Computed values

[r2SCAN] monoclinic Ca2Cu2Ga (C2/c): plasma energy ħω_p = 3.58 eV, rms electron group velocity at E_F = 4.14 ×10⁵ m/s, electrical resistivity times electron MFP = 17.4 ×10⁻¹⁶ Ω m², ħω_p,min = 2.91 eV, maximum plasma frequency = 4.56 eV, ρλ product along the best axis = 11.5 ×10⁻¹⁶ Ω m²
[r2SCAN+rVV10] rhombohedral Ag6Br12Sb (R-3): plasma energy ħω_p = 1.16 eV, rms electron group velocity at E_F = 1.99 ×10⁵ m/s, electrical resistivity times electron MFP = 75.8 ×10⁻¹⁶ Ω m², ħω_p,min = 0.56 eV, maximum plasma frequency = 1.36 eV, ρλ product along the best axis = 55.3 ×10⁻¹⁶ Ω m²
[r2SCAN+rVV10] trigonal BiSn4Te7 (P-3m1): plasma energy ħω_p = 2.39 eV, rms electron group velocity at E_F = 4.33 ×10⁵ m/s, electrical resistivity times electron MFP = 40.0 ×10⁻¹⁶ Ω m², ħω_p,min = 1.86 eV, maximum plasma frequency = 2.62 eV, ρλ product along the best axis = 34.7 ×10⁻¹⁶ Ω m²
[r2SCAN] CsCl-type AlGd (Pm-3m): plasma energy ħω_p = 3.15 eV, rms electron group velocity at E_F = 6.68 ×10⁵ m/s, electrical resistivity times electron MFP = 34.9 ×10⁻¹⁶ Ω m²
[r2SCAN+rVV10] triclinic As2Br2ClHg6 (P-1): plasma energy ħω_p = 3.80 eV, rms electron group velocity at E_F = 11.8 ×10⁵ m/s, electrical resistivity times electron MFP = 43.6 ×10⁻¹⁶ Ω m², ħω_p,min = 0.63 eV, maximum plasma frequency = 6.40 eV, ρλ product along the best axis = 15.8 ×10⁻¹⁶ Ω m²
[r2SCAN] tetragonal Al4AuPt3Sr2 (P-4m2): plasma energy ħω_p = 4.66 eV, rms electron group velocity at E_F = 5.79 ×10⁵ m/s, electrical resistivity times electron MFP = 13.8 ×10⁻¹⁶ Ω m², ħω_p,min = 3.52 eV, maximum plasma frequency = 5.13 eV, ρλ product along the best axis = 11.0 ×10⁻¹⁶ Ω m²
[r2SCAN] orthorhombic CuHfNi2 (Pmmn): plasma energy ħω_p = 4.47 eV, rms electron group velocity at E_F = 4.57 ×10⁵ m/s, electrical resistivity times electron MFP = 12.1 ×10⁻¹⁶ Ω m², ħω_p,min = 3.33 eV, maximum plasma frequency = 5.18 eV, ρλ product along the best axis = 9.30 ×10⁻¹⁶ Ω m²
[r2SCAN] orthorhombic Fe3Ni2Pd3 (Pmmm): plasma energy ħω_p = 5.86 eV, rms electron group velocity at E_F = 5.61 ×10⁵ m/s, electrical resistivity times electron MFP = 10.6 ×10⁻¹⁶ Ω m², ħω_p,min = 5.60 eV, maximum plasma frequency = 6.10 eV, ρλ product along the best axis = 9.61 ×10⁻¹⁶ Ω m²
[r2SCAN] Ta2V3B2 (C2/m): plasma energy ħω_p = 4.27 eV, rms electron group velocity at E_F = 3.66 ×10⁵ m/s, electrical resistivity times electron MFP = 10.4 ×10⁻¹⁶ Ω m², ħω_p,min = 3.24 eV, maximum plasma frequency = 4.77 eV, ρλ product along the best axis = 8.32 ×10⁻¹⁶ Ω m²
[r2SCAN] monoclinic Bi2IrO6 (Pc): plasma energy ħω_p = 0.37 eV, rms electron group velocity at E_F = 1.12 ×10⁵ m/s, electrical resistivity times electron MFP = 428 ×10⁻¹⁶ Ω m², ħω_p,min = 0.18 eV, maximum plasma frequency = 0.45 eV, ρλ product along the best axis = 296 ×10⁻¹⁶ Ω m²
[r2SCAN] YSc2PtAu2In3 (Amm2): plasma energy ħω_p = 3.46 eV, rms electron group velocity at E_F = 4.73 ×10⁵ m/s, electrical resistivity times electron MFP = 20.0 ×10⁻¹⁶ Ω m², ħω_p,min = 2.19 eV, maximum plasma frequency = 5.13 eV, ρλ product along the best axis = 9.67 ×10⁻¹⁶ Ω m²
[r2SCAN+rVV10] orthorhombic La4Sb5Sr (Immm): plasma energy ħω_p = 2.19 eV, rms electron group velocity at E_F = 3.48 ×10⁵ m/s, electrical resistivity times electron MFP = 39.6 ×10⁻¹⁶ Ω m², ħω_p,min = 1.83 eV, maximum plasma frequency = 2.36 eV, ρλ product along the best axis = 34.0 ×10⁻¹⁶ Ω m²
[r2SCAN+rVV10] monoclinic InMnSe4Sn2 (P2/m): plasma energy ħω_p = 2.40 eV, rms electron group velocity at E_F = 4.82 ×10⁵ m/s, electrical resistivity times electron MFP = 44.7 ×10⁻¹⁶ Ω m², ħω_p,min = 1.90 eV, maximum plasma frequency = 2.72 eV, ρλ product along the best axis = 36.0 ×10⁻¹⁶ Ω m²
[r2SCAN] tetragonal O6PtSr2Zn (I4/m): plasma energy ħω_p = 1.56 eV, rms electron group velocity at E_F = 1.69 ×10⁵ m/s, electrical resistivity times electron MFP = 37.8 ×10⁻¹⁶ Ω m², ħω_p,min = 1.56 eV, maximum plasma frequency = 1.58 eV, ρλ product along the best axis = 36.7 ×10⁻¹⁶ Ω m²
[r2SCAN] hexagonal Ag2BaPt3 (P6/mmm): plasma energy ħω_p = 3.93 eV, rms electron group velocity at E_F = 6.35 ×10⁵ m/s, electrical resistivity times electron MFP = 21.4 ×10⁻¹⁶ Ω m², ħω_p,min = 3.52 eV, maximum plasma frequency = 4.12 eV, ρλ product along the best axis = 19.0 ×10⁻¹⁶ Ω m²
[r2SCAN] Pd5CdAl4 (P4/mmm): plasma energy ħω_p = 7.22 eV, rms electron group velocity at E_F = 9.74 ×10⁵ m/s, electrical resistivity times electron MFP = 9.37 ×10⁻¹⁶ Ω m², ħω_p,min = 6.79 eV, maximum plasma frequency = 7.43 eV, ρλ product along the best axis = 8.61 ×10⁻¹⁶ Ω m²